{"compound": "InGa2Al3As6 (indium gallium aluminum arsenide)", "space_group": "P1", "system": "neutral O_i, 24-atom cell, from the pure elements", "method": "r2SCAN meta-GGA", "remark": "doubtful: it includes the strain energy of another functional's geometry", "defect formation enthalpy ΔHf [eV]": -1.9}
{"compound": "YScInN3 (yttrium scandium indium nitride)", "space_group": "P3m1", "method": "PET-OMAD-S (machine-learned potential)", "remark": "without LO-TO splitting", "highest-frequency Γ mode without LO–TO splitting [cm⁻¹]": 599}